First-principles data

Calculations on MgAgAs-type ErAuSn with PBEsol+U yield a total magnetic moment per atom of 1.01 μ_B/atom.
Calculations on a (100) slab of Fe8Pt (I4/mmm, no. 139) (thickness t = 17.1 Å) with vdW-DF2 yield a total magnetic moment per atom of 2.14 μ_B/atom.
With PBEsol+SOC, we obtain for a (11-20) slab of Ir3Co (P-6m2, no. 187) (thickness t = 4.0 Å) (remark: doubtful) a total magnetic moment per atom of 0.50 μ_B/atom.
With PBEsol, we obtain for a slab model of the (10-10) surface of Ti6SnSb2 (slab thickness of about 12 Å, indexed in the ordered cell, Ti atoms nearest the surface replaced with Hf) (remark: doubtful: the cells may be in different spin or electronic states, so their differences needn't come from the stated change) a total magnetic moment per atom of 0.17 μ_B/atom.
With PBEsol, we obtain for KRb2TiCl6 (R-3, no. 148) a total magnetic moment per atom of 0.10 μ_B/atom.
Calculations on NiVO4 (C2/c, no. 15) with r2SCAN+rVV10 yield a total magnetic moment per atom of 0.17 μ_B/atom.
With optPBE-vdW, we obtain for a (110) slab of GdRhSi (Pnma, no. 62) (thickness t = 7.3 Å) a total magnetic moment per atom of 2.38 μ_B/atom.
With r²SCAN, we obtain for a (001) slab of Pt4NiCu4 (I4/mmm, no. 139) (thickness t = 3.7 Å) a total magnetic moment per atom of 0.25 μ_B/atom.
Calculations on the (110) surface of SrLaCoH6 (F-43m) (5.1 Å film) with rMS-RPBEl yield a total magnetic moment per atom of 0.22 μ_B/atom.
With r2SCAN+rVV10, we obtain for Ti3Co5Al2 (P4/mmm, no. 123) a total magnetic moment per atom of 0.32 μ_B/atom.
With r2SCAN+rVV10, we obtain for Co3Pt2Cu7 (P2/m, no. 10) a total magnetic moment per atom of 0.52 μ_B/atom.
Calculations on FePd4Co4 (C2/m) with PBEsol yield a total magnetic moment per atom of 1.30 μ_B/atom.